First-principles data

Mg-Rh-Au compound Mg2RhAu in Fm-3m, (110) surface plane, 8.9 Å slab by PBEsol -> density of states within about 0.2 eV of the Fermi level 0.460 states/eV per atom